* amorphous InGaZnO4, O atom (bonded to 1 In, 2 Ga and 1 Zn; to 1 In and 2 Ga without the defect; 3.45 Å from the defect) at an O vacancy (charge +2; the missing O was bonded to 2 In and 2 Zn; nearest metals Zn at 2.1 Å, In at 2.3 Å, In at 2.4 Å, Zn at 2.6 Å and Ga at 3.2 Å): HSE06 on r2SCAN geometries (remark: such values missed their lab check; a learned potential made the glass) oxygen-17 quadrupolar coupling C_Q -3.16 MHz
* reaction CH3CH2OH* + F* → CH3CH2O* + HF* on the Ru(0001) surface: optB88-vdW//rev-vdW-DF2 (remark: the same calculation in rev-vdW-DF2 missed its lab check; a lower minimum lies just before the saddle) activation energy relative to the separately adsorbed reactants 0.16 eV
* a-HfO2 on a-Al2O3, O vacancy (charge +2; 1.9 Å into the amorphous Al2O3 from the interface; nearest its centre are O at 1.8 Å, Al at 2.0 Å and O at 2.0 Å) in a stack: PBEsol on HSE06 geometries (remark: atoms' shifts narrowly missed their lab check; one small model of the interface; includes a wider rearrangement of the stack) defect-induced initial-state O 1s binding-energy shift for one atom 3.4 Å from the defect center (higher-valued of 2 site types at that distance) 0.44 eV, defect-induced initial-state ΔE_B(Al 2p) for one atom at a distance of 3.4 Å from the defect center 1.04 eV, defect-induced initial-state ΔE_B(O 1s) for one atom at a distance of 3.5 Å from the defect center 0.28 eV, defect-induced initial-state ΔE_B(Al 2p) for one atom at a distance of 3.6 Å from the defect center 0.82 eV
* amorphous In-Ga-Zn oxide (In:Ga:Zn = 1:3:2), O atom (bonded to 1 In and 2 Ga; 2.46 Å from the defect) at an O vacancy (charge 0; the missing O was bonded to 1 In and 3 Ga; nearest metals Ga at 1.4 Å, Ga at 1.5 Å, Ga at 2.4 Å, In at 2.4 Å and Ga at 3.2 Å): HSE06 on r2SCAN geometries (remark: such values missed their lab check; a learned potential made the glass) oxygen-17 quadrupolar coupling C_Q 4.81 MHz